formula & symmetry & system & functional & remark & highest zone-center phonon [cm⁻¹] \\
\hline
In2Ga2N3As & Pmm2 & under biaxial strain of +3.6% in the (010) plane, other dimensions fixed & r²SCAN & without LO-TO splitting & 515 \\
MgCdInBi & Pmmm & ε = -2.4% along [001], all other strain components zero & HSE & without LO-TO splitting & 173 \\
ordered ZnS0.5Se0.5 & I-42d & - & r²SCAN & without LO-TO splitting & 312 \\
In2Al2PSb3 & R3m & - & r²SCAN & without LO-TO splitting & 412 \\